DFT results

compound	symmetry	system	theory	remark	top zone-centre optical mode [1/cm]
O$_4$Sb$_2$Sr$_3$Te$_2$	#166	-	MACE-MPA-0+D3(BJ) (machine-learned potential)	without LO-TO splitting	408
CoIr$_4$Zn	#123	-	GGA-PBEsol	without LO-TO splitting	251
InMn$_2$Ta	#123	-	PET-OMat-S (machine-learned potential)	without LO-TO splitting	204
MoPt$_2$Se$_5$Te	#8	-	MACE-MPA-0 (machine-learned potential)	doubtful: it relaxed to a cell whose proportions differ from the given one's by over 8%; without LO-TO splitting	249
BCMn$_4$	#127	-	GGA-PBEsol	without LO-TO splitting	635
HfSe$_4$Sn	#164	under biaxial strain of +2% in the (0001) plane, other dimensions fixed	rev-vdW-DF2	without LO-TO splitting	243
Co$_3$FeMn$_4$	#123	-	PET-OMat-S (machine-learned potential)	without LO-TO splitting	302
Pb$_2$SnTe$_4$Zn	#10	-	MACE-MPA-0 (machine-learned potential)	without LO-TO splitting	112
C$_8$H$_5$NiS$_5$	#4	P = 3 GPa	rVV10	without LO-TO splitting	3197
Sb$_2$TaTi$_5$	#115	-	MACE-MPA-0 (machine-learned potential)	without LO-TO splitting	278
Br$_7$Nb$_3$Te	#156	-	SevenNet-l3i5+D3(BJ) (machine-learned potential)	without LO-TO splitting	278
HfN$_5$Ta$_2$Ti$_2$	#166	-	PET-OMat-S (machine-learned potential)	without LO-TO splitting	542
BiIn$_4$	#164	-	PET-OMAD-S (machine-learned potential)	without LO-TO splitting	108
SrCaSi4O10	P1	-	MACE-MPA-0 (machine-learned potential)	doubtful; without LO-TO splitting	962
C$_6$Ir$_2$Mg	#65	-	MACE-MPA-0 (machine-learned potential)	without LO-TO splitting	855
Pd5Cd	C2/m	-	GGA-PBEsol	without LO-TO splitting	221